DFT results

According to ωB97M-V//ωB97X-D3(BJ), gaseous SeHMe (name: hydrido(methyl)selenium) has a Se 4p share of the orbital emptied by vertical ionization of 95 % and a root-mean-square radius of the orbital emptied by vertical ionization of 1.4 Å.
At the ωB97M-V//ωB97X-D3(BJ) level, gaseous SeEtCl (name: chloro(ethyl)selenium) shows a Se 4p share of the orbital emptied by vertical ionization of 80 %, a Cl 3p share of the orbital emptied by vertical ionization of 15 % and a root-mean-square radius of the orbital emptied by vertical ionization of 1.6 Å.
At the ωB97M-V//ωB97X-D3(BJ) level, gaseous SeMe(iPr) (name: isopropyl(methyl)selenium) shows a Se 4p share of the orbital emptied by vertical ionization of 92 %, a H 1s share of the orbital emptied by vertical ionization of 6 % and a root-mean-square radius of the orbital emptied by vertical ionization of 1.6 Å.
According to ωB97M-V//ωB97X-D3(BJ), gaseous Se(NH2)(OiPr) (name: amido(isopropoxo)selenium) has a Se 4p share of the orbital emptied by vertical ionization of 86 %, a O 2p share of the orbital emptied by vertical ionization of 7 % and a root-mean-square radius of the orbital emptied by vertical ionization of 1.5 Å.